optB88-vdW run on ordered CdS0.25Se0.25Te0.5 (Amm2, #38) finished: ΔEf = -0.51 eV/atom
r²SCAN run on MgPbSeS (I4_1md, #109) finished: electron effective mass m* = 0.21 m₀
OFR2 run on ScHf5 (P-62m, #189) finished: atomic volume = 22.0 Å³/atom
GAM run on IrSiGe (Pmn21) finished: ΔEf = -0.16 eV/atom
HSE12+SOC run on CaCdBi (I4/mmm, #139) finished: density of states within about 0.2 eV of the Fermi energy = 0.199 states/eV per atom
r²SCAN run on Lu2TeH4 (R-3m, #166) (remark: without LO-TO splitting) finished: top zone-centre optical mode = 1210 1/cm
HSE12s run on TaOs2In (Fm-3m) (remark: doubtful) finished: calculated bandgap = 0.28 eV
PBEsol run on ordered Sn0.375Si0.125Ge0.5 (Pmm2, #25) finished: atomic volume = 26.7 Å³/atom
HSE06 run on molybdenum(VI) sulfide (MoS3) (Imma, #74), (001)-plane biaxial strain: +2% (remark: without LO-TO splitting) finished: top zone-centre optical mode = 463 1/cm
PET-MAD-S 1.6 (machine-learned potential) run on Mg5ZnTe6 (P-31m, #162), under uniaxial strain of +2% in the [0001] direction finished: atomic volume = 26.3 Å³/atom
rev-vdW-DF2 run on graphite (carbon) (P6_3/mmc, #194), initially P63/mmc finished: calculated bandgap = 0.00 eV [experiment: band gap = 0.0 eV (graphite, 0 K)]
PET-OMat-S (machine-learned potential) run on K6H4IBr (C2/m, #12) finished: ΔEf = -0.68 eV/atom